First-principles data

Calculations on Sn replacing Zn (site 2 of 2) in triclinic CdHg2Zn2Te5 in P1, no. 1 (on 1 of 6 sublattice sites) with r2SCAN+D3(BJ)-ATM yield an energy of substitution of 1.18 eV.
With HSE06+D3(BJ), we obtain for Cl replacing I (site 2 of 5) in trigonal CdI2 (cadmium iodide) in P-3m1, no. 164 (on 1 of 30 sublattice sites) a calculated widest DOS gap near the Fermi level EF of 3.238 eV and a calculated HOMO-LUMO gap of 3.238 eV. As measured, undoped CdI2 (phase not stated) has a band gap of 3.1 eV (bulk).